First-principles data

We ran rev-vdW-DF2 on NiCp(NO) adsorbed on Al-terminated Ni2Al3(10-11) (remark: some starts fell apart, so it may be short-lived) and found that its N–O bond length in the adsorbate is 1.50 Å.